Q: What does PBE+D3(BJ) give for a neutral selenium-on-tellurium antisite defect (Se_Te) (site 4 of 4) in Bi3Te2Se (#156) (pure-element reservoirs, 36-atom supercell) (remark: doubtful)?
A: The formation energy is -0.25 eV.

Q: What does PBE give for MoGe (#198)?
A: The density of states within about 0.2 eV of the Fermi level is 0.759 states/eV per atom.

Q: What does PBE give for a neutral Se vacancy in WNbS2Se2 (P-6m2) (24-atom cell, from the pure elements) (remark: doubtful: it includes the strain energy of another functional's geometry)?
A: The formation energy is 1.78 eV.

Task: estimate the r²SCAN result for the (110) surface of VHfO4 (#109) (film 9.5 angstroms in thickness).
Answer: net magnetic moment 0.17 μB/atom